{"formula": "tetragonal K₂HgSiO₄", "sg": "No. 82", "xc": "r2SCAN", "volume per atom [Å³ per atom]": 15.9}